| formula | space group | system | theory | mean distance from Mg to 4 C neighbours (for the defect's Mg, 96-site cell, one k-point) [Å] |
|---|---|---|---|---|
| 4H-SiC | P63mc | Mg on Si's site next to vanadium (V, which isn't a vacancy) on Si's site, 4H polytype, charge 0, Cs symmetry | PBEsol at r²SCAN's lattice | 2.100 |